Computed values

Formula & Case & Functional & Ir 4f7/2 binding energy (referenced to the Fermi level, calibrated to one measured line) [eV] & XPS chemical shift of Ir 4f7/2 from the substrate component [eV] \\
\hline
p(2×2)-O/Ir(111) (0.25 ML, fcc hollow) & surface Ir atom (bonded to 9 Ir, and to C of the adsorbate; 1.1 Å below the adsorbate-free surface's top heavy atom) beside intact adsorbed CO, adsorption density 0.98 nm⁻² & RPBE ΔSCF on r2SCAN+rVV10 geometries & 60.93 & 0.13 \\